Computed values

Calculations on InNHCl (Pm) with HSE06+D3 yield a mean atomic volume of 15.5 Å³ per atom.
Calculations on the (100) face of La₂NS (Fd-3m) with RPBE yield a RPBE adsorption energy of O of -2.06 eV.
With r²SCAN, we obtain for Re₇CN₂ (P3m1) a volumetric mass density of 18.93 g cm⁻³, an E_hull (compound itself excluded from the hull) of 14 meV per atom, a cohesive energy E_c of 7.08 eV per atom and a Fermi-level density of states of 0.28 per eV per atom.
Calculations on Ta48Ge15Se (P1) with r²SCAN yield a B_0 of 213 GPa.
With r²SCAN, we obtain for Ca2NiSi3 (Pmmn) a mean formation energy of a set of vacancies of 1.25 eV.
With r2SCAN+U, we obtain for Ba₄Cu₃O₇ (P4₂/mmc) a B_0 of 87 GPa.
Calculations on Ni₇GeN (Pmma) with r²SCAN (remark: the magnetic order is undecided) yield a site magnetic moment (max.) of 0.87 μB, a saturation magnetization of 0.32 T, an abs((N_↑ − N_↓)/(N_↑ + N_↓)) at E_F of 45 % and an energy gain of the FM state over the most stable alternative spin configuration of 0.0 meV per magnetic atom.
With r²SCAN, we obtain for Ni₃CoTe₈ (R-3) a B_0 of 42 GPa.